DFT results

Task: estimate the PBE force theorem, Monte Carlo result for LiCo5 (C2/m) (transition: Curie).
Answer: Curie temperature by the force theorem 1387 K

Task: estimate the PBE force theorem, Monte Carlo result for Fe6 Hf1 Sc2 (I4_1/amd) (transition: Curie).
Answer: Curie temperature by the force theorem 991 K

Q: What does PBE force theorem, Monte Carlo give for As1 Cr2 O6 Sb1 (R3) (transition: Curie)?
A: The Curie temperature by the force theorem is 241 K.

Task: estimate the PBE force theorem, Monte Carlo result for YFe2Co3 (P6/mmm) (transition: Curie).
Answer: Curie temperature by the force theorem 1363 K

Q: What does PBE force theorem, Monte Carlo give for Ti7Fe9Si2 (R-3m) (transition: Curie)?
A: The Curie temperature by the force theorem is 708 K.

Task: estimate the PBE force theorem, Monte Carlo result for Co1 Se1 Te1 (Pmn2_1) (transition: Curie).
Answer: Curie temperature by the force theorem 184 K

Task: estimate the LDA force theorem, Monte Carlo result for Co6Zn (R-3) (transition: Curie).
Answer: Curie temperature by the force theorem 917 K

Q: What does PBE force theorem, Monte Carlo give for Ba2 Cr1 O6 Os1 (P6_3mc) (transition: Curie)?
A: The Curie temperature by the force theorem is 713 K.

Task: estimate the PBE force theorem, Monte Carlo result for half-Heusler TiFeSb (transition: Curie).
Answer: Curie temperature by the force theorem 360 K

In experiments on Co (fcc, Fm-3m), the Curie temperature is 1404 K.
Task: estimate the PBE force theorem, Monte Carlo result for Co (P6_3/mmc) (transition: Curie).
Answer: Curie temperature by the force theorem 1297 K

Q: What does LDA force theorem, Monte Carlo give for Cu3 Mn1 O5 (C222_1) (transition: Curie)?
A: The Curie temperature by the force theorem is 159 K.

Task: estimate the PBE force theorem, Monte Carlo result for Co3 Mn1 Sc2 (R-3m) (transition: Curie).
Answer: Curie temperature by the force theorem 755 K

Task: estimate the PBE force theorem, Monte Carlo result for Co3 Fe2 Mn2 Ni1 (P4/mmm) (transition: Curie).
Answer: Curie temperature by the force theorem 1564 K

Task: estimate the PBE force theorem, Monte Carlo result for Re3Fe (P63/mmc) (transition: Curie).
Answer: Curie temperature by the force theorem 301 K

Task: estimate the PBE force theorem, Monte Carlo result for Co2 Ni1 Pt1 (P4/mmm) (transition: Curie).
Answer: Curie temperature by the force theorem 1096 K

Q: What does PBE force theorem, Monte Carlo give for Ca2 Mn1 Ni3 (R-3m) (transition: Curie)?
A: The Curie temperature by the force theorem is 288 K.